PBE0-D3(BJ)//ωB97X-D3(BJ) run on Br⁻ production by DEA to gas-phase SiH₂Br₂ with SiH₂Br as the neutral fragment (remark: not checked against measurements) finished: thermodynamic threshold energy at 0 K = 0.60 eV